According to HSE06 on r2SCAN geometries, a Ga atom (bonded to 4 O; 2.88 Å from the defect) at an O vacancy (charge +2; the missing O was bonded to 1 Ga and 3 Zn; nearest metals Zn at 2.1 Å, Zn at 2.3 Å, Ga at 2.9 Å, Zn at 2.9 Å and Zn at 3.4 Å) in amorphous mixed oxide of indium, gallium and zinc in the atomic proportions 1:1:2 (remark: such values missed their lab check; a learned potential made the glass) has a quadrupole coupling C_Q of ⁷¹Ga of 31.8 MHz.

According to DFT-r2SCAN, a Ga atom (bonded to 4 O; to 5 O without the defect; 2.28 Å from the defect) at an O vacancy (charge +2; the missing O was bonded to 1 In, 2 Ga and 1 Zn; nearest metals Zn at 2.2 Å, Ga at 2.3 Å, Ga at 2.4 Å, In at 2.5 Å and Zn at 3.4 Å) in amorphous mixed oxide of indium, gallium and zinc in the atomic proportions 3:1:2 (remark: such values missed their lab check; a learned potential made the glass) has a quadrupole coupling C_Q of ⁷¹Ga of 14.1 MHz and a field-gradient asymmetry η of 0.84.